{"formula": "alpha-aluminium oxide", "case": "Pd interstitial, in the lowest form on its migration path", "xc": "DFT (PBEsol)", "remark": "not checked against measurements", "lowest principal value of the elastic dipole (positive if it expands the crystal) (charge 0) [eV]": 23.2, "middle principal value of the elastic dipole (positive if it expands the crystal) (charge 0) [eV]": 27.4, "highest principal value of the elastic dipole (positive if it expands the crystal) (charge 0) [eV]": 32.3}
{"formula": "gallium mononitride (GaN)", "case": "W interstitial, in the lowest form on its migration path", "xc": "HSE06 hybrid DFT", "remark": "a rival form or path lies close; the supercell may bias an open shell's anisotropy; not checked against measurements", "lowest principal value of the elastic dipole (positive if it expands the crystal) (charge +2, Fermi level at the valence band top) [eV]": 21.1, "middle principal value of the elastic dipole (positive if it expands the crystal) (charge +2, Fermi level at the valence band top) [eV]": 26.1, "highest principal value of the elastic dipole (positive if it expands the crystal) (charge +2, Fermi level at the valence band top) [eV]": 38.4}
{"formula": "monoclinic hafnium dioxide", "sg": "P2₁/c", "case": "Co interstitial, in its lowest form at each charge", "xc": "DD-r²SCAN", "remark": "the supercell may bias an open shell's anisotropy; not checked against measurements", "lowest principal value of the elastic dipole (positive if it expands the crystal) (charge +1, Fermi level at the valence band top) [eV]": 0.9, "middle principal value of the elastic dipole (positive if it expands the crystal) (charge +1, Fermi level at the valence band top) [eV]": 8.2, "highest principal value of the elastic dipole (positive if it expands the crystal) (charge +1, Fermi level at the valence band top) [eV]": 12.8}
{"formula": "β-trisilicon tetranitride", "sg": "P6₃/m", "case": "As incorporated on the Si sublattice, in its lowest form at each charge", "xc": "DD-r²SCAN", "remark": "not checked against measurements", "lowest principal value of the elastic dipole (positive if it expands the crystal) (charge +1, Fermi level at the valence band top) [eV]": 2.9, "middle principal value of the elastic dipole (positive if it expands the crystal) (charge +1, Fermi level at the valence band top) [eV]": 3.9, "highest principal value of the elastic dipole (positive if it expands the crystal) (charge +1, Fermi level at the valence band top) [eV]": 4.7}
{"formula": "monoclinic gallia", "case": "complex formed by a H interstitial and a native O interstitial, in its lowest form at each charge", "xc": "r2SCAN meta-GGA", "remark": "the pair may not be bound; the supercell may bias an open shell's anisotropy; not checked against measurements", "lowest principal value of the elastic dipole (positive if it expands the crystal) (charge +2, Fermi level at the valence band top) [eV]": 7.7, "middle principal value of the elastic dipole (positive if it expands the crystal) (charge +2, Fermi level at the valence band top) [eV]": 14.0, "highest principal value of the elastic dipole (positive if it expands the crystal) (charge +2, Fermi level at the valence band top) [eV]": 18.4}
{"formula": "4H-carborundum", "case": "B interstitial, in its lowest form at each charge", "xc": "r2SCAN meta-GGA", "remark": "not checked against measurements", "lowest principal value of the elastic dipole (positive if it expands the crystal) (charge +2, Fermi level at the valence band top) [eV]": 3.9, "middle principal value of the elastic dipole (positive if it expands the crystal) (charge +2, Fermi level at the valence band top) [eV]": 3.9, "highest principal value of the elastic dipole (positive if it expands the crystal) (charge +2, Fermi level at the valence band top) [eV]": 5.4}
{"formula": "wurtzite AlN", "sg": "P63mc", "case": "Ge on Al's site, in its lowest form at each charge", "xc": "HSE06 hybrid DFT", "remark": "not checked against measurements", "lowest principal value of the elastic dipole (positive if it expands the crystal) (charge -1, Fermi level at the valence band top) [eV]": 11.6, "middle principal value of the elastic dipole (positive if it expands the crystal) (charge -1, Fermi level at the valence band top) [eV]": 11.6, "highest principal value of the elastic dipole (positive if it expands the crystal) (charge -1, Fermi level at the valence band top) [eV]": 12.9}
{"formula": "hexagonal lanthanum(III) oxide", "case": "La vacancy, in its lowest form at each charge", "xc": "HSE06 hybrid DFT", "remark": "not checked against measurements", "lowest principal value of the elastic dipole (positive if it expands the crystal) (charge -3, Fermi level at the valence band top) [eV]": 6.2, "middle principal value of the elastic dipole (positive if it expands the crystal) (charge -3, Fermi level at the valence band top) [eV]": 12.3, "highest principal value of the elastic dipole (positive if it expands the crystal) (charge -3, Fermi level at the valence band top) [eV]": 12.3}
{"formula": "anatase (titanium(IV) oxide)", "case": "Ti vacancy, in its lowest form at each charge", "xc": "r2SCAN meta-GGA", "remark": "a doubtful state; the supercell may bias an open shell's anisotropy; not checked against measurements", "lowest principal value of the elastic dipole (positive if it expands the crystal) (charge 0) [eV]": 5.3, "middle principal value of the elastic dipole (positive if it expands the crystal) (charge 0) [eV]": 7.4, "highest principal value of the elastic dipole (positive if it expands the crystal) (charge 0) [eV]": 8.8}
{"formula": "indium gallium zinc oxide (InGaZnO₄)", "sg": "P2/m", "case": "complex formed by Si incorporated on the Ga sublattice and a native O interstitial, with its cations ordered, in its lowest form at each charge", "xc": "HSEsol", "remark": "not checked against measurements", "lowest principal value of the elastic dipole (positive if it expands the crystal) (charge +1, Fermi level at the valence band top) [eV]": -1.6, "middle principal value of the elastic dipole (positive if it expands the crystal) (charge +1, Fermi level at the valence band top) [eV]": 2.9, "highest principal value of the elastic dipole (positive if it expands the crystal) (charge +1, Fermi level at the valence band top) [eV]": 13.8}
{"formula": "bixbyite indium sesquioxide", "case": "Ge interstitial, in the lowest form on its migration path", "xc": "HSE06 hybrid DFT", "remark": "depends on the cell's size; a rival form or path lies close; not checked against measurements", "lowest principal value of the elastic dipole (positive if it expands the crystal) (charge +4, Fermi level at the valence band top) [eV]": 26.8, "middle principal value of the elastic dipole (positive if it expands the crystal) (charge +4, Fermi level at the valence band top) [eV]": 29.9, "highest principal value of the elastic dipole (positive if it expands the crystal) (charge +4, Fermi level at the valence band top) [eV]": 34.5}
{"formula": "elemental silicon (Si)", "case": "Ta interstitial, in its lowest form at each charge", "xc": "r2SCAN meta-GGA", "remark": "the spin is unsure", "lowest principal value of the elastic dipole (positive if it expands the crystal) (charge +1, Fermi level at the valence band top) [eV]": 5.2, "middle principal value of the elastic dipole (positive if it expands the crystal) (charge +1, Fermi level at the valence band top) [eV]": 5.2, "highest principal value of the elastic dipole (positive if it expands the crystal) (charge +1, Fermi level at the valence band top) [eV]": 5.5}